{"compound": "underdense amorphous InGaZnO₄ of density 5.53 g/cm³", "system": "undefected host, quenched structure no. 8", "method": "LAK ΔSCF on r2SCAN geometries", "remark": "such values missed their lab check; a learned potential made the glass", "shift of the mean ΔBE (O 1s − In 3d) from its value in crystalline In₂O₃ [eV]": 0.23, "avg. O 1s − Ga 2p BE separation shift (sample minus β-Ga₂O₃ crystal) [eV]": -0.28, "shift of the mean ΔBE (O 1s − Zn 2p) from its value in crystalline ZnO [eV]": -0.15}